Calculated properties

Ag2CoI4 in I-42m; r2SCAN+U+rVV10; density ρ: 5.29 g/cm^3; E_hull (compound itself excluded from the hull): 10 meV per atom
CrPSe3 in R-3; r2SCAN+rVV10; density ρ: 4.87 g/cm^3; E_hull (compound itself excluded from the hull): 70 meV per atom; crystal binding energy relative to isolated atoms: 3.48 eV per atom; DOS at the Fermi level: 0.30 per eV per atom
Zr2Ir6B in Fm-3m; r2SCAN; density ρ: 17.01 g/cm^3; E_hull (compound itself excluded from the hull): -131 meV per atom; crystal binding energy relative to isolated atoms: 7.59 eV per atom; DOS at the Fermi level: 0.36 per eV per atom
Sc3Ni2CuAl3 in P-62m; r2SCAN; density ρ: 4.59 g/cm^3; E_hull (compound itself excluded from the hull): 8 meV per atom; crystal binding energy relative to isolated atoms: 4.59 eV per atom; DOS at the Fermi level: 0.58 per eV per atom
sodium bifluoride in R-3m; r2SCAN+rVV10; density ρ: 2.26 g/cm^3; E_hull (compound itself excluded from the hull): -28 meV per atom; crystal binding energy relative to isolated atoms: 3.72 eV per atom; vs measured: density = 2.14 g/cm³
Li4AgSbS4 in P21/m; r2SCAN; density ρ: 3.33 g/cm^3; E_hull (compound itself excluded from the hull): 50 meV per atom; crystal binding energy relative to isolated atoms: 3.32 eV per atom
Li3FeO4 in P2/c; r2SCAN+U; density ρ: 3.57 g/cm^3
Ga(OH)F2 in C2/c; r2SCAN+rVV10; density ρ: 4.62 g/cm^3; E_hull (compound itself excluded from the hull): -23 meV per atom; crystal binding energy relative to isolated atoms: 4.28 eV per atom
TlInP2Se6 in P-1; r2SCAN+rVV10; density ρ: 5.33 g/cm^3; E_hull (compound itself excluded from the hull): -8 meV per atom; crystal binding energy relative to isolated atoms: 3.20 eV per atom
Ta2Co2NiSi in Ama2; r2SCAN; density ρ: 12.46 g/cm^3; E_hull (compound itself excluded from the hull): 28 meV per atom; crystal binding energy relative to isolated atoms: 6.21 eV per atom; DOS at the Fermi level: 0.76 per eV per atom
TlMoCl4 in C2/c; r2SCAN+rVV10; density ρ: 4.97 g/cm^3; crystal binding energy relative to isolated atoms: 3.52 eV per atom
WIrB in Pnma; r2SCAN; density ρ: 17.95 g/cm^3; E_hull (compound itself excluded from the hull): 128 meV per atom; crystal binding energy relative to isolated atoms: 7.34 eV per atom; DOS at the Fermi level: 0.23 per eV per atom